Simulation summary

| Formula | Symmetry | Case | Functional | Remark | Result |
|---|---|---|---|---|---|
| TiTaC2 | R-3m | F incorporated on the C sublattice, 1-in-14 replacement | BLYP | - | density of states within about 0.4 eV of the Fermi energy 0.296 states/eV per atom |
| In6Te2SeS3 | Cm | - | PBE+D3(BJ) | - | theoretical density 5.206 g cm⁻³; ⟨dNN⟩ 2.637 angstrom; a-axis lattice constant 7.034 angstrom; b 12.18 angstrom; c 8.651 angstrom; angle β between the conventional lattice vectors a and c 105.6 ° |
| CoAgCu2 (110) surface | P4/mmm | 7.6 Å slab | EAM (force field) | - | surface energy σ 1.38 J/m2 |
| Cd4P6ICl | C2 | - | PBEsol | - | theoretical density 4.859 g cm⁻³; ⟨dNN⟩ 2.415 angstrom; a-axis lattice constant 8.102 angstrom; b 9.141 angstrom; c 7.482 angstrom; angle β between the conventional lattice vectors a and c 100.3 ° |
| vacancy-ordered double perovskite Rb2PdCl6 (111) surface | Fm-3m | 17.1 Å slab | r2SCAN | - | calculated energy gap 1.55 eV |
| gray tin (Sn) | - | (110)-oriented surface, H-capped slab of thickness 14.1 Å | PBE | doubtful | density of states within about 0.2 eV of the Fermi energy 0.015 states/eV per atom |
| ScInN2 | P4/mmm | - | PBE | - | Voigt–Reuss–Hill shear modulus 111.4 GPa; isotropic Young's modulus in the Voigt–Reuss–Hill (VRH) scheme 276.5 GPa; C11 354.5 GPa; C12 67.29 GPa; C13 120.1 GPa; C33 275.3 GPa |
| Co2NiSi6 | P-3m1 | - | PBEsol | - | density of states within about 0.4 eV of the Fermi energy 0.226 states/eV per atom |